Crystal, Space group, System, Functional, Lateral strain in the [1-10] direction at 1% elongation [%], Lateral strain in the [1-10] direction at 2.5% elongation [%], Lateral strain in the [1-10] direction at 5% elongation [%], Lateral strain in the [1-10] direction at 7.5% elongation [%], Lateral strain in the [1-10] direction at 10% elongation [%], Lateral strain in the [1-10] direction at 12.5% elongation [%]
Si, Fd-3m, "ordered alloy with Sn on 1 of 8 Si sites, neutral Si7Sn cell of symmetry P-43m, in tension along [111], other stresses relaxed", r²SCAN, -0.2, -0.4, -0.8, -1.1, -1.3, -1.5